{"compound": "TiSi2", "space_group": "Fddd", "system": "randomly placed Si vacancies, 2.9 per 100 lattice sites, or 4% of the Si sites", "method": "PBEsol", "typical distance from Ti to the nearest Ti [Å]": 3.16, "typical distance from Ti to the nearest Si [Å]": 2.53, "typical distance from Si to the nearest Si [Å]": 2.51}